| compound | symmetry | system | method | ionisation energy [eV] |
|---|---|---|---|---|
| cubic Ag6Al8S15 (silver aluminum sulfide) | F23, cubic | (110) surface | r2SCAN+rVV10 | 4.64 |
| orthorhombic Hf3O3N2(110) slab | Cmcm, orthorhombic | - | DFT (r2SCAN) | 5.57 |